First-principles data

Within HSE06, MgHfAu2 in Fm-3m (on the lattice of MgHfPd2) is found to have a lowest ω_opt(Γ) (< 0 if imaginary) of 83.93 1/cm.